* fluorinated α-Al<sub>2</sub>O<sub>3</sub>(0001) (terminal F 5.1 nm⁻², bridging F 5.1 nm⁻²), recoil ejection of O from the surface, kick along the outward normal to the O atom, which has 3 O-Al bonds to the surface and lies 2.37 Å below the highest atom, 1.37 nm² cell at 0 K: r2SCAN molecular dynamics (remark: not checked against measurements; it probably has to squeeze past another atom; from the kinematics of one elastic head-on hit from behind, so not a sputtering threshold) minimum He ion energy to give the threshold recoil 21.0 eV, minimum Ne ion energy to give the threshold recoil 13.6 eV, minimum Ar ion energy to give the threshold recoil 16.5 eV, minimum Kr ion energy to give the threshold recoil 25.0 eV, minimum Xe ion energy to give the threshold recoil 34.8 eV, minimum electron energy to give the threshold recoil 90.2 keV
* Br-exchanged hydroxylated monoclinic HfO<sub>2</sub>(-111) slab with 2.3 terminal and 2.3 bridging OH nm⁻² and 3.1 Br nm⁻² in place of OH, recoil ejection of Br from the surface, kick along the outward normal to the Br atom, which has 2 Br-Hf bonds to the surface and lies 0.29 Å below the highest atom, 1.31 nm² cell at 0 K: r2SCAN molecular dynamics (remark: not checked against measurements; it probably comes clear as an ion, and the cost of making it neutral is counted; from the kinematics of one elastic head-on hit from behind, so not a sputtering threshold) minimum He ion energy to give the threshold recoil 33.1 eV, minimum Ne ion energy to give the threshold recoil 9.34 eV, minimum Ar ion energy to give the threshold recoil 6.77 eV, minimum Kr ion energy to give the threshold recoil 6.02 eV, minimum Xe ion energy to give the threshold recoil 6.39 eV, minimum electron energy to give the threshold recoil 185 keV